Computed values

crystal & system & method & remark & energy of the initial state relative to the neutral site alone and H2O in the gas [eV] & energy of the transition state relative to the neutral site alone and H2O in the gas [eV] & energy of the final state relative to the neutral site alone and H2O in the gas [eV] \\
\hline
V_O near the SiO$_{2}$/Si(001) interface, model 2 & 5.0 Å into the amorphous SiO2 from interface 1, total charge 0, reaction: Si-Si + H2O → Si-OH + H-Si & HISS & one path at one site in one model; may include a change elsewhere in the stack; not checked against measurements & -0.24 & 1.15 & -2.23 \\